Calculated properties

## wurtzite ZnO
r2SCAN+rVV10 results
remark: doubtful: it includes the strain energy of another functional's geometry
formation energy per atom: -1.69 eV per atom
measured: formation enthalpy = -348.3 kJ/mol (zincite, 298 K)

## NaBS₂ (No. 26)
PBEsol results
remark: doubtful: it includes the strain energy of another functional's geometry
formation energy per atom: -0.62 eV per atom

## In₂GeS (No. 160)
PBEsol results
remark: doubtful: it includes the strain energy of another functional's geometry
formation energy per atom: -0.13 eV per atom

## Sn₂W₂S₃Se₅ (No. 6)
PBE results
remark: doubtful: it includes the strain energy of another functional's geometry
formation energy per atom: -0.21 eV per atom